Calculations on a (0 1 0) slab of Li₂In₂SiS₆ [Cc] (atoms: as cut, against: water) with band alignment (HSE06, as a correction to r²SCAN+rVV10) yield a HER driving force of conduction-band electrons at pH 7 from HSE06 of 0.36 eV, an OER driving force of photogenerated holes at pH 7 from HSE06 of 1.65 eV and a lesser of the available HER and OER overpotentials in neutral water at the HSE06 level of 0.36 eV.
With band alignment (HSE06, as a correction to r²SCAN+rVV10), we obtain for a (1 1 -1) slab of Zn₂Si₂As₃P [C2] (remark: about 0.3 eV more on a face of like energy) a HER driving force of conduction-band electrons at pH 7 from HSE06 of 0.29 eV.
Calculations on a (10-14) slab of KDyTe₂ [R-3m] with band alignment (HSE06, as a correction to r²SCAN+rVV10) yield a HER driving force of conduction-band electrons at pH 7 from HSE06 of 0.99 eV, an OER driving force of photogenerated holes at pH 7 from HSE06 of -0.47 eV and a lesser of the H₂ and O₂ evolution margins in neutral water at the lowest-energy facet with the HSE06 hybrid functional of -0.47 eV.
Calculations on the (110) surface of zinc-blende BePo [F-43m] with band alignment (HSE06, as a correction to r²SCAN+rVV10) yield a HER driving force of conduction-band electrons at pH 7 from HSE06 of 1.20 eV, an OER driving force of photogenerated holes at pH 7 from HSE06 of -0.23 eV and a lesser of the H₂ and O₂ evolution margins in neutral water at the lowest-energy facet with the HSE06 hybrid functional of -0.23 eV.
Calculations on a (1 1 0) slab of Cu₂ZnSiSeS₃ [Cm] (against: water) with band alignment (HSE06, as a correction to r²SCAN+rVV10) (remark: from the mean of two faces 0.3 eV apart) yield a HER driving force of conduction-band electrons at pH 7 from HSE06 of 0.64 eV, an OER driving force of photogenerated holes at pH 7 from HSE06 of 0.45 eV and a lesser of the available HER and OER overpotentials in neutral water at the HSE06 level of 0.45 eV.
With band alignment (HSE06, as a correction to r²SCAN+rVV10), we obtain for a (1 1 0) slab of zincblende indium(III) phosphide a HER driving force of conduction-band electrons at pH 7 from HSE06 of 0.06 eV, an OER driving force of photogenerated holes at pH 7 from HSE06 of 0.30 eV and a lesser of the H₂ and O₂ evolution margins in neutral water at the lowest-energy facet with the HSE06 hybrid functional of 0.06 eV.
Calculations on a (0 0 1) slab of AgHg₂AlTe₄ [I-42m] with band alignment (HSE06, as a correction to r²SCAN+rVV10) yield a HER driving force of conduction-band electrons at pH 7 from HSE06 of -0.28 eV, an OER driving force of photogenerated holes at pH 7 from HSE06 of 0.03 eV and a lesser of the H₂ and O₂ evolution margins in neutral water at the lowest-energy facet with the HSE06 hybrid functional of -0.28 eV.
With band alignment (HSE06, as a correction to r²SCAN+rVV10), we obtain for a (0 1 0) slab of Li₂ZnGeO₄ (lithium zinc germanate) [Pc] a HER driving force of conduction-band electrons at pH 7 from HSE06 of 1.52 eV, an OER driving force of photogenerated holes at pH 7 from HSE06 of 2.33 eV and a lesser of the H₂ and O₂ evolution margins in neutral water at the lowest-energy facet with the HSE06 hybrid functional of 1.52 eV.